DFT results

wurtzite gallium(III) nitride (#186), complex formed by a missing gallium atom and a scandium-for-gallium substitution, total magnetic moment 2 μB for q = -1 and 1 μB for q = -2 by HSE06 + one-dimensional multiphonon theory (remark: the carrier changes its orbital on the way; from an extrapolated curve; other routes probably dominate; such values missed their lab check badly, and real capture can be far faster) => direct non-radiative multiphonon capture cross-section for holes at 300 K, defect initially in charge state -2 9.7e-20 cm², direct non-radiative multiphonon capture cross-section for holes at 150 K, defect initially in charge state -2 3.4e-20 cm², direct non-radiative multiphonon capture cross-section for holes at 450 K, defect initially in charge state -2 4.6e-19 cm², C_p (300 K, direct multiphonon capture, defect charge q = -2 before capture) 9.7e-13 cm³/s, thermal activation energy of σ_p near 300 K, hole capture by the defect in charge state -2 0.08 eV